{"formula": "cubic ordered Zn0.25Hg0.75Te", "sg": "P-43m, no. 215", "xc": "GGA-PBEsol", "energy relative to the composition-weighted average of HgTe and ZnTe in their F-43m forms [meV atom⁻¹]": 8.403}